Simulation summary

formula & symmetry & functional & remark & result & measured \\
\hline
SrIrBe & P4/nmm & vdW-DF3-opt2 & - & ΔH$_{f}$ -0.40 eV atom⁻¹ & - \\
CuPt$_{3}$Y$_{2}$ & P6$_{3}$/mmc & r2SCAN & - & transport spin polarisation P$_{t}$ (negative for minority spin) 0.00 %; lowest plasma frequency ω$_{p}$ along any direction 2.74 eV; maximum directional plasma frequency ω$_{p}$,max 4.13 eV; ρλ figure of merit 21.7 10⁻¹⁶ Ω m²; product of bulk resistivity and mean free path along the most favourable axis 13.6 10⁻¹⁶ Ω m²; ρ × λ (worst-case axis) 30.8 10⁻¹⁶ Ω m² & - \\
Th2C2As & C2/c & the Boltzmann equation for a metal (on r2SCAN's electron-phonon coupling, with PBEsol's spin-orbit correction) & - & electron mean free path λ at room temperature (r2SCAN, with any SOC correction) 7.6 nm; resistivity due to phonon scattering at room temperature, calculated with the r2SCAN functional and any correction for spin-orbit interaction 53.66 uOhm cm; r2SCAN square-wire resistivity ρ (w = 8 nm, T = 300 K, any SOC correction included) 38.6 uOhm cm; Drude relaxation time at room temperature (r2SCAN, with any spin-orbit correction) 10.9 fs; r2SCAN electrical resistivity anisotropy ratio (max/min, including any SOC correction) 15.88; phonon-limited resistivity at room temperature along the most conductive direction (r2SCAN, with any spin-orbit correction) 24.71 uOhm cm & - \\
zinc-blende AlAs & F-43m & Boltzmann equation in r2SCAN & - & ratio of κ$_{L}$ in the most conductive direction to that in the least conductive at room temperature (Boltzmann transport, r²SCAN) 1.00; lattice contribution to the thermal conductivity along the least conducting axis at room temperature, calculated by solving the BTE with the r²SCAN functional 101.92 W/m-K; r2SCAN average phonon linewidth-to-frequency ratio at room temperature 0.3 %; direction-averaged lattice contribution to the thermal conductivity at room temperature from Boltzmann transport theory at the r2SCAN level 101.92 W/m-K & thermal conductivity 91 W/(m K) (zincblende, 298 K) \\
ZnCaSi$_{3}$O$_{8}$ & P$\bar{1}$ & HSE06 & - & BTE-calculated κ$_{latt}$ in the direction of easiest heat flow at room temperature (DFT-HSE06) 4.15 W/m-K & - \\
HgMg$_{2}$Se$_{3}$ & Cc & HSE06 & - & calculated E$_{g}$^dir 2.20 eV & - \\
MgAc & Pm$\bar{3}$m & r2SCAN & - & shear modulus 21 GPa; Young's modulus (Y) 51 GPa & - \\
As$_{2}$Se$_{3}$ & Pnma & HSE06+D3 & - & magnetization M 0.00 Bohr magnetons per atom & - \\
BiSbTeSe$_{2}$ & R3m & r2SCAN+rVV10 & - & ΔH$_{f}$ -0.29 eV atom⁻¹ & - \\
SnGa$_{2}$MgN$_{4}$ & Pmn2$_{1}$ & a calculation of effective masses (r2SCAN on HSE06's structure, without spin-orbit coupling) & - & DOS effective mass of electrons m$_{de}$ 0.18 m_0; DOS effective mass m$_{d}$* for holes 2.04 m_0; mean hole effective mass m$_{h}$* 1.53 m_0; smallest splitting between the lowest and next conduction bands near the conduction band minimum 2.41 eV; smallest principal value of the conduction-band effective mass tensor 0.18 m_0; electron effective mass in the heaviest direction 0.19 m_0 & - \\
InNi$_{2}$PbO$_{6}$ & R3 & r2SCAN, from the Fermi surface & - & average unscreened plasma frequency 2.10 eV & - \\
HgLi$_{2}$SiSe$_{4}$ & I$\bar{4}$2m & strained cells' levels (r2SCAN, without spin-orbit coupling) & - & electron deformation potential 3.8 eV & - \\
TiMnCa$_{2}$O$_{6}$ & P2$_{1}$/c & r2SCAN & - & volume per atom 10.7 A^3/atom & - \\
pyrochlore Sn$_{2}$La$_{2}$O$_{7}$ (2 1 0) & - & r2SCAN & may be polar & surface formation energy 1.74 J/m2 & - \\
Re3Fe13 & Amm2 & r2SCAN & - & calculated band gap E$_{g}$ 0.00 eV & - \\
1T-PtS$_{2}$ & - & a model fitted to full electron-phonon transport (PBEsol, on bands fitted to HSE06's, with spin-orbit coupling) & - & peak directionally averaged thermoelectric power factor for electrons, predicted by a model fit to full matrix elements 52 μW/(cm K²) & - \\